DFT results

cubic La2Np2O7 (Fd-3m) was studied in DFT (r2SCAN), where its site moments (Np) equals 2.61 μB.

rhombohedral KCd2Zn2As2P (R-3m) was studied in DFT (r2SCAN), where its hole mass (in the ab plane) equals 0.37 m_e and its hole mass (along c) equals 4.5 m_e.

Within DFT (r2SCAN), cubic VMnFeRu (F-43m) is found to have a colour CIELAB (L*) of 84, a colour CIELAB (a*) of -2, a colour CIELAB (b*) of 0.00 and a colour CIELAB (C*) of 2.

Within DFT (r2SCAN), orthorhombic Ru5PdGa6 (Immm) is found to have an elastic constant (C44) of 108 GPa, an elastic constant (C55) of 98.6 GPa and an elastic constant (C66) of 103 GPa.

Within r²SCAN+rVV10, monoclinic AgBr2Cl (Cm) is found to have a volume of 26.4 Å³ per atom.

perovskite-type CeRh3B was studied in DFT (r2SCAN), where its colour CIELAB (L*) equals 78, its colour CIELAB (a*) equals 6, its colour CIELAB (b*) equals -5 and its colour CIELAB (C*) equals 8.

Within DFT (r2SCAN), rhombohedral Mn2Pd4InSb (R-3m) is found to have a magnetisation of 0.79 T and a spin polarisation at Fermi level of -18 %.

CsEuSiS4 (P212121) was studied in r²SCAN+rVV10, where its bulk over shear modulus equals 1.81, its longitudinal sound speed equals 3.30 km/s, its transverse sound speed equals 1.86 km/s, its mean sound speed equals 2.07 km/s, its Debye temperature equals 204 K and its minimum lattice thermal conductivity equals 0.43 W/(m K).